First-principles data

Task: estimate the r²SCAN-D4/SMD//B3LYP-D4 result for the silicon nitride wet-etch step in which two HF molecules cleave the Si-N bond of the model cluster Si(NH₂)F₂-NHSiH₃ in water (explicit solvation by 3 extra waters, 1 molar etchant in preassociated form, associative channel) (remark: this method missed its lab check).
Answer: Gibbs free energy of association of the separated reactants into the reactant complex at 25 °C 22.4 kJ/mol, Gibbs free energy of the first transition state (Si-F bond formation) relative to the separated reactants at 25 °C 28.8 kJ/mol, free energy of intermediate 1 (adduct) at 25 °C with respect to the separated reactants -41.1 kJ/mol, ΔG(TS2, Si–F formation + H transfer) vs. separated reactants at 25 °C -26.0 kJ/mol, ΔG(separated reactants → adduct Int2) at 25 °C -55.9 kJ/mol and Int3 adduct free energy vs. free reactants (25 °C) -119.5 kJ/mol

Task: estimate the DD-r²SCAN result for a pair made of a substitutional As atom and a vacancy in germanium (net magnetization 1 μB (q = -2), 0 μB (q = -3)) (remark: less sure for a partly filled level; depends on the cell's size; such barriers missed their lab check, and real ones can be far lower).
Answer: classical thermal barrier for electron capture from the 1D configuration-coordinate model, starting charge state -2 0.02 eV, non-radiative electron-capture barrier by Marcus theory, starting from charge state -2 0.03 eV and hole capture barrier from Marcus theory (initial charge state -3) 1.47 eV

Task: estimate the DFT (r2SCAN) result for an O atom (bonded to 4 Zn at 1.94 to 2.05 Å) in non-crystalline In-Zn oxide of metal composition In:Zn = 1:3 (non-defective cell, melt-quench realization 5) (remark: such values missed their lab check; a learned potential made the glass; the sign means little, as η is near 1).
Answer: ¹⁷O quadrupole coupling C_Q (eQV_zz/h) -2.31 MHz and electric field gradient asymmetry parameter 0.94

Task: estimate the rev-vdW-DF2 result for an adlayer of dmap on Al/Cu-terminated θ-CuAl2(101) (1.88 nm² cell, dmap: 1-dimethylamino-2-propoxide) (remark: not checked against measurements).
Answer: mean energy of formation per adspecies at a surface density of 0.5 nm⁻², relative to CH₄, H₂O, NH₃ and H₂ gases 2.41 eV, mean energy of formation per adspecies at a surface density of 1.1 nm⁻², relative to CH₄, H₂O, NH₃ and H₂ gases 2.56 eV, mean energy of formation per adspecies at a surface density of 1.6 nm⁻², relative to CH₄, H₂O, NH₃ and H₂ gases 2.72 eV, mean energy of formation per adspecies at a surface density of 2.1 nm⁻², relative to CH₄, H₂O, NH₃ and H₂ gases 2.85 eV, mean energy of formation per adspecies at a surface density of 2.7 nm⁻², relative to CH₄, H₂O, NH₃ and H₂ gases 2.97 eV and mean energy of formation per adspecies at a surface density of 4.3 nm⁻², relative to CH₄, H₂O, NH₃ and H₂ gases 3.30 eV

Q: What does rev-vdW-DF2 give for solid AlCe(OtBu)7 (molecular crystal, space group R3, 1 formula unit per primitive cell) (remark: this method missed its lab check on differences between like compounds)?
A: The ΔE_ZPE (gas minus crystal) is -1.6 kJ/mol.

Task: estimate the LDA on r²SCAN+rVV10 geometries result for a shorted capacitor of polar (Pca21) HfO2 (111) between Ru(0001) electrodes (6 cation planes thick, hcp Ru strained to fit the film, abrupt single-domain model, polarization counted from cubic fluorite, with 1/2 F added for each outermost cation at its top interface) (remark: not checked against measurements).
Answer: difference in electron barrier height averaged over both contacts (upward minus downward polarisation) -0.24 eV and energy difference between the two polarisation directions (upward minus downward) -0.34 J m⁻²

Q: What does binary-encounter-Bethe (BEB) theory on G0W0 levels//ωB97X-D3(BJ) give for gaseous NbO2(OH) (name: hydroxodioxoniobium) (remark: not checked against measurements)?
A: The total electron ionization cross section at 100 eV is 10.0 Å², the total electron ionization cross section at 200 eV is 8.49 Å², the total electron ionization cross section at 500 eV is 5.27 Å² and the total electron ionization cross section at 1000 eV is 3.27 Å².

Q: What does ωB97X-D3(BJ) give for the reactant complex of the gas-phase protolysis MoCp2Cl2 + N2H4 → Mo(NH2NH)Cp2Cl + HCl (singlet)?
A: The molar entropy at 298 K and 1 bar referenced to the isolated reactants is -157.5 J/(mol K) and the net Hirshfeld charge on the first reactant moiety is -0.01 e.

Task: estimate the LC-ωPBE-D3(BJ)/SMD//B3LYP-D4 result for the aqueous cleavage of the Zn-O bond of Zn(OH)(H2O)2-OSn(OH)3 (a cluster model of an oxide of In, Ga, Zn or Sn, such as IGZO or ITO) by F⁻ (3 further explicit waters, etchant at 1 mol/L, a path on which the metal first binds the new group) (remark: this method missed its lab check; includes the metal's uptake of water; the metal may hold too few waters; forms with a further bridge, which can be much lower, were left out).
Answer: Gibbs free energy of association of the separated reactants into the reactant complex at 25 °C -76.9 kJ/mol and Gibbs free energy of the first transition state (Zn-F bond formation) relative to the separated reactants at 25 °C -59.3 kJ/mol

Task: estimate the CCSD(T) with measured sublimation enthalpies result for the reaction NiCp2(g) + 5 H2(g) → Ni(s) + 5 C2H4(g).
Answer: reaction enthalpy at 298 K -0.27 eV

Task: estimate the rev-vdW-DF2 result for the band of the symmetric Hf-O stretch of O bonded to C and Hf (mixed with the O-C stretch of CH3 bonded to O; one mode per cell) at the reacting site after the step O-Hf(OMe)3* + H2S → O-Hf(OMe)2(SH)* + MeOH (earlier: Hf(OMe)4 monomer binds at O-H and loses OMe as MeOH) on (101)-oriented alpha-cristobalite SiO₂ with 4.9 Q3 Si-OH surface sites per nm² (1.6 nm² per periodic cell) (remark: such values missed their lab check in r2SCAN+rVV10; the product may have lower forms; less sure, as it couples to atoms that were held).
Answer: ω_harm 491 cm^-1

Q: What does DFT (r2SCAN) give for an O atom (bonded to 2 Ga and 1 Zn; 2.75 Å from the defect) at interstitial H (charge -1; as H on metal; nearest metals Ga at 1.7 Å, Zn at 1.8 Å, Ga at 2.2 Å, Zn at 3.0 Å and Ga at 3.1 Å) in non-crystalline Ga-Zn oxide of metal composition Ga:Zn = 2:1 (remark: such values missed their lab check; a learned potential made the glass; usually not the lowest form at this charge)?
A: The ¹⁷O quadrupole coupling C_Q (eQV_zz/h) is 3.57 MHz and the electric field gradient asymmetry parameter is 0.35.

Task: estimate the binary-encounter-Bethe (BEB) theory on G0W0 levels//ωB97X-D3(BJ) result for gaseous Se(OEt) (name: ethoxoselenium) (remark: not checked against measurements).
Answer: total electron ionization cross section at 10 eV 0.267 Å², total electron ionization cross section at 12 eV 0.873 Å², total electron ionization cross section at 15 eV 2.13 Å², total electron ionization cross section at 20 eV 4.64 Å², total electron ionization cross section at 30 eV 8.30 Å² and total electron ionization cross section at 50 eV 11.2 Å²

Task: estimate the PBEsol with a finer k-mesh on r²SCAN+rVV10 geometries result for an MFM capacitor at V = 0 (film: Pca21 Hf₀.₅Zr₀.₅O₂ (001), both electrodes: Mo (110)) (8 cation planes thick, ordered alloy, bcc Mo strained to fit the film, abrupt single-domain model, polarization counted from cubic fluorite, with Pt in place of the metal of the electrode's first plane at its top interface, at the bottom electrode) (remark: the same calculation in r2SCAN+rVV10 missed its lab check; an electrode reconstructed; includes any change in the interface's bonding).
Answer: change in the interfacial barrier EC − EF on ferroelectric switching (P away from minus toward the electrode) 0.30 eV

Task: estimate the rev-vdW-DF2 result for an ordered monolayer of the carboxylic acid C5H10O2 (R-COOH → RCOO* + ½ H2, R = butyl) on pristine Ta(110) (coverage 5.21 molecules nm⁻², 2 per surface cell) (remark: this kind of calculation missed its lab check; such tilts were far too large; a carboxylate has bent over, and binds through its carbon too).
Answer: average tail tilt angle from the surface normal 13 degrees

Q: What does G0W0@ωB97X-D3(BJ)//ωB97X-D3(BJ) give for gaseous ZrF4(SMe2) (name: (dimethyl sulfide)tetrafluorozirconium) (remark: not checked against measurements)?
A: The vertical ionization energy from occupied level 1 (counted from the HOMO, degenerate levels as one) is 10.5 eV, the vertical ionization energy from occupied level 2 (counted from the HOMO, degenerate levels as one) is 12.5 eV, the vertical ionization energy from occupied level 3 (counted from the HOMO, degenerate levels as one) is 13.9 eV, the vertical ionization energy from occupied level 4 (counted from the HOMO, degenerate levels as one) is 14.1 eV, the vertical ionization energy from occupied level 5 (counted from the HOMO, degenerate levels as one) is 14.3 eV and the vertical ionization energy from occupied level 6 (counted from the HOMO, degenerate levels as one) is 14.5 eV.